First-principles data

[optPBE-vdW] Fe3Te8 (R-3), nickel at the iron position, sublattice concentration 1/9: density of states within about 0.4 eV of the Fermi energy = 0.710 states/eV per atom, total spin moment m_s of the cell = 5.098 μ_B, largest local magnetic moment (spin contribution) = 0.989 μ_B
[r2SCAN-L] D024 Pt3Ti (P63/mmc): density of states within about 0.4 eV of the Fermi energy = 0.565 states/eV per atom
[GGA-PBEsol] Fe3CoPtNi3 (Pmm2): density of states within about 0.4 eV of the Fermi energy = 0.947 states/eV per atom, near-E_F spin polarization = -38.60 %, largest local magnetic moment (spin contribution) = 2.770 μ_B
[r²SCAN] CrNbCN (R3m), Sn substituting for Nb, 1 in 7: density of states within about 0.4 eV of the Fermi energy = 0.197 states/eV per atom, near-E_F spin polarization = -48.13 %, total spin moment m_s of the cell = 15 μ_B, largest local magnetic moment (spin contribution) = 2.391 μ_B